First-principles data

amorphous In-Ga-Zn-O (In:Ga:Zn = 3:2:1), O atom (bonded to 2 In and 1 Ga; 3.89 Å from the defect) at an O vacancy holding one H (charge -1; as H on metal; the missing O was bonded to 3 In and 1 Ga; nearest metals Ga at 2.0 Å, In at 2.3 Å, In at 2.3 Å, In at 2.8 Å and Zn at 3.5 Å) by HSE06 on r2SCAN geometries (remark: such values missed their lab check; a learned potential made the glass; it may ionize in a larger cell; metals trap two of the electrons, and in HSE06 such forms are almost never as stable as charge +1; includes a lasting rearrangement of the glass) → oxygen-17 quadrupolar coupling C_Q 4.95 MHz
amorphous In-Ga-Zn-O (In:Ga:Zn = 1:3:2), O atom (bonded to 2 In, 1 Ga and 1 Zn; 3.24 Å from the defect) at an O vacancy holding one H (charge +1; as H on metal; the missing O was bonded to 2 In, 1 Ga and 1 Zn; nearest metals Ga at 1.7 Å, In at 2.1 Å, In at 2.6 Å, Zn at 2.6 Å and Ga at 3.7 Å) by LAK on r2SCAN geometries (remark: such values missed their lab check; a learned potential made the glass) → oxygen-17 quadrupolar coupling C_Q -2.77 MHz
amorphous Ga-Zn oxide (Ga:Zn = 5:1), O atom (bonded to 1 Ga and 2 Zn; to 1 Ga and 3 Zn without the defect; 1.61 Å from the defect) at interstitial H (charge +1; as a hydroxyl; nearest metals Zn at 2.4 Å, Ga at 2.6 Å, Ga at 2.6 Å, Zn at 2.8 Å and Zn at 2.8 Å) by DFT (r2SCAN) (remark: such values missed their lab check; a learned potential made the glass) → oxygen-17 quadrupolar coupling C_Q -3.05 MHz, asymmetry parameter of the nuclear quadrupole interaction 0.87
InGaZnO4 quenched into the amorphous state at 270 K ps⁻¹, O atom (bonded to 2 In and 1 Zn at 1.91 to 2.17 Å), defect-free, melt-quenched sample 8 by DFT (r2SCAN) (remark: such values missed their lab check; a learned potential made the glass) → oxygen-17 quadrupolar coupling C_Q -3.54 MHz, asymmetry parameter of the nuclear quadrupole interaction 0.87
amorphous ternary oxide containing indium and gallium in a mole ratio of 1 to 1, O atom (bonded to 2 In and 2 Ga; 3.35 Å from the defect) at interstitial H (charge -1; as a hydroxyl; nearest metals Ga at 2.3 Å, In at 2.5 Å, In at 2.7 Å, In at 2.7 Å and In at 2.9 Å) by LAK on r2SCAN geometries (remark: such values missed their lab check; a learned potential made the glass; metals trap two of the electrons, and in HSE06 such forms are almost never as stable as charge +1) → oxygen-17 quadrupolar coupling C_Q -2.31 MHz
amorphous In-Zn oxide (In:Zn = 1:1), O atom (bonded to 1 In and 3 Zn at 1.95 to 2.11 Å), defect-free, quenched sample 4 by r2SCAN with semicore states (remark: such values missed their lab check; a learned potential made the glass) → oxygen-17 quadrupolar coupling C_Q -2.51 MHz
amorphous In-Zn oxide (In:Zn = 1:5), O atom (bonded to 1 In and 3 Zn; 3.59 Å from the defect) at an O vacancy (charge 0; the missing O was bonded to 3 In and 2 Zn; nearest metals In at 1.5 Å, Zn at 2.2 Å, Zn at 2.3 Å, In at 2.6 Å and In at 2.6 Å) by DFT (r2SCAN) (remark: such values missed their lab check; a learned potential made the glass) → oxygen-17 quadrupolar coupling C_Q -2.89 MHz, asymmetry parameter of the nuclear quadrupole interaction 0.51
amorphous In-Ga-Zn-O (In:Ga:Zn = 1:4:1), O atom (bonded to 2 In and 1 Ga; to 2 In and 2 Ga without the defect; 2.41 Å from the defect) at an O vacancy holding one H (charge +1; as H on metal; the missing O was bonded to 1 In and 2 Ga; nearest metals Ga at 1.7 Å, Ga at 1.9 Å, In at 2.2 Å, Ga at 3.4 Å and In at 3.4 Å) by LAK on r2SCAN geometries (remark: such values missed their lab check; a learned potential made the glass) → oxygen-17 quadrupolar coupling C_Q 4.31 MHz
amorphous ternary oxide containing indium and zinc in a mole ratio of 5 to 1, O atom (bonded to 1 In and 2 Zn; 3.23 Å from the defect) at an O vacancy (charge +2; the missing O was bonded to 2 In and 1 Zn; nearest metals In at 1.9 Å, Zn at 2.0 Å, In at 2.2 Å, In at 3.0 Å and In at 3.2 Å) by HSE06 on r2SCAN geometries (remark: such values missed their lab check; a learned potential made the glass; the structure isn't a minimum in HSE06) → oxygen-17 quadrupolar coupling C_Q 5.09 MHz
amorphous In-Ga-Zn-O (In:Ga:Zn = 3:1:2), O atom (bonded to 3 In and 1 Zn at 1.94 to 2.34 Å), defect-free, melt-quenched sample 7 by DFT (r2SCAN) (remark: such values missed their lab check; a learned potential made the glass) → oxygen-17 quadrupolar coupling C_Q -1.80 MHz, asymmetry parameter of the nuclear quadrupole interaction 0.45
amorphous In-Ga-Zn-O (In:Ga:Zn = 5:1:3), O atom (of a hydroxyl; neighbours Ga at 1.95 Å (which has 4 O), Zn at 1.96 Å (4 O), In at 2.43 Å (5 O); H at 1.082 Å; 1.08 Å from the defect) at interstitial H (charge -1; as a hydroxyl; nearest metals Zn at 2.4 Å, Ga at 2.5 Å, In at 2.6 Å, In at 2.7 Å and In at 2.8 Å) by LAK on r2SCAN geometries (remark: such values missed their lab check; a learned potential made the glass; metals trap two of the electrons, and in HSE06 such forms are almost never as stable as charge +1; the sign means little, as η is near 1) → oxygen-17 quadrupolar coupling C_Q 1.85 MHz, asymmetry parameter of the nuclear quadrupole interaction 0.90
amorphous In-Ga-Zn oxide (In:Ga:Zn = 3:1:1), O atom (bonded to 3 In and 1 Zn at 2.06 to 2.29 Å), defect-free, quenched sample 2 by HSE06 on r2SCAN geometries (remark: such values missed their lab check; a learned potential made the glass) → oxygen-17 quadrupolar coupling C_Q 3.29 MHz
In2O3 in the amorphous phase, O atom (bonded to 4 In; 3.96 Å from the defect) at interstitial H (charge +1; as a hydroxyl; nearest metals In at 2.6 Å, In at 2.6 Å, In at 2.7 Å, In at 3.1 Å and In at 3.3 Å) by LAK on r2SCAN geometries (remark: such values missed their lab check; a learned potential made the glass) → oxygen-17 quadrupolar coupling C_Q 2.21 MHz
amorphous In-Ga-Zn-O (In:Ga:Zn = 2:1:1), O atom (bonded to 1 In, 1 Ga and 1 Zn; 3.43 Å from the defect) at interstitial H (charge -1; as H on metal; nearest metals In at 1.7 Å, In at 2.1 Å, Zn at 2.5 Å, In at 3.2 Å and In at 3.4 Å) by HSE06 on r2SCAN geometries (remark: such values missed their lab check; a learned potential made the glass; usually not the lowest form at this charge; includes a lasting rearrangement of the glass; the sign means little, as η is near 1) → oxygen-17 quadrupolar coupling C_Q 4.25 MHz
amorphous In-Ga oxide (In:Ga = 1:5), O atom (bonded to 1 In and 2 Ga; 2.97 Å from the defect) at interstitial H (charge +1; as a hydroxyl; nearest metals Ga at 2.4 Å, Ga at 2.5 Å, In at 2.5 Å, Ga at 2.8 Å and Ga at 2.9 Å) by DFT (r2SCAN) (remark: such values missed their lab check; a learned potential made the glass) → oxygen-17 quadrupolar coupling C_Q 4.99 MHz, asymmetry parameter of the nuclear quadrupole interaction 0.82
amorphous ternary oxide containing indium and zinc in a mole ratio of 1 to 2, O atom (bonded to 1 In and 3 Zn; 3.92 Å from the defect) at interstitial H (charge +1; as a hydroxyl; nearest metals Zn at 2.5 Å, Zn at 2.5 Å, In at 2.7 Å, In at 2.9 Å and Zn at 3.1 Å) by DFT (r2SCAN) (remark: such values missed their lab check; a learned potential made the glass; includes a lasting rearrangement of the glass) → oxygen-17 quadrupolar coupling C_Q 1.56 MHz, asymmetry parameter of the nuclear quadrupole interaction 0.82